Calculated properties

With r2SCAN meta-GGA, we obtain for the LuNiGe (201) surface (No. 62) (no spin) a work function of 3.70 eV.
Calculations on Mg17Cd12 (No. 217) with r2SCAN meta-GGA yield a net moment of 0.00 μB per atom.
Calculations on Ag2S (silver sulfide) (No. 63) with HSE06 hybrid DFT yield a calculated band gap of 1.68 eV. As measured, Ag2S (α) has a band gap of 1.0 eV (approximate).
Calculations on Zr2CN (R-3m) with DFT (PBEsol) yield a volume of 12.3 Å³ per atom.
With r2SCAN meta-GGA, we obtain for B6PoO12 (No. 148) a shear modulus of 19 GPa and a Young's modulus of 44 GPa.
Calculations on the (101) surface of Y2CdSe4 (Pnma) with r²SCAN+rVV10 yield an ionization potential of 5.35 eV.
Calculations on Co3Ni2Pt (No. 5) with r2SCAN meta-GGA yield a largest atomic moment of 2.07 μB, a magnetisation of 1.26 T, a size of the spin polarisation at Fermi level of 69 % and a lead of parallel spins over the best other order of 34 meV per magnetic atom.
Calculations on Ta7IrGa2 (No. 10) with r2SCAN meta-GGA yield a net moment of 0.00 μB per atom.
With HSE06 hybrid DFT, we obtain for Ga4(OH)8Cl3F (P1) a calculated band gap of 5.07 eV.
With rev-vdW-DF2, we obtain for ScTe2 (P-3m1) a density of 5.63 g/cm³, an energy above competing phases of 121 meV/atom and a states at Fermi level of 0.65 per eV per atom.
Calculations on AlSiS3 (R-3) with optB86b-vdW yield a net moment of 0.00 μB per atom.
Calculations on MgBe4TeSe4 (No. 9) with r²SCAN+rVV10 yield a net moment of 0.00 μB per atom.
With r²SCAN+rVV10, we obtain for Sn2GeO6 (P21/c) a volume of 11.0 Å³ per atom.
With r2SCAN meta-GGA, we obtain for the Hf5As4 (120) surface (No. 87) a surface energy of 0.97 J/m².
Calculations on YCu3Al4O12 (No. 204) with B3LYP yield a net moment of 0.00 μB per atom.
With r2SCAN meta-GGA, we obtain for LiZr2Ta2C3O2 (P3m1) an energy of formation of -1.66 eV per atom.
With r2SCAN meta-GGA, we obtain for Sr3Ge2Sb4 (No. 14) a bulk modulus of 37 GPa.
Calculations on Ba2ZnO3 (No. 15) with r2SCAN meta-GGA yield a shear modulus of 37 GPa and a Young's modulus of 96 GPa.
With r²SCAN+rVV10, we obtain for Rb5AgP2 (P63/mmc) a density of 3.45 g/cm³, an energy above competing phases of -2 meV/atom and a cohesive energy of 2.16 eV/atom.
With DFT (PBEsol), we obtain for CsHf6Zr3N12 (No. 157) a density of 7.89 g/cm³, an energy above competing phases of 47 meV/atom and a states at Fermi level of 0.23 per eV per atom.
Calculations on the FeNi2Rh (212) surface (No. 123) with r2SCAN meta-GGA yield a surface energy of 2.39 J/m².
Calculations on the RbKPbSnBr2Cl4 (112) surface (No. 2) with r²SCAN+rVV10 yield a surface energy of 0.22 J/m².
Calculations on P2S7 (No. 2) with G0W0 from r²SCAN yield a calculated least direct gap by G0W0 with spin-orbit coupling of 3.49 eV and a calculated excess of the least direct gap over the band gap by G0W0 with spin-orbit coupling of 0.09 eV.
With DFT (PBEsol), we obtain for the (211) surface of YPd2Si (Pnma) a work function of 4.06 eV.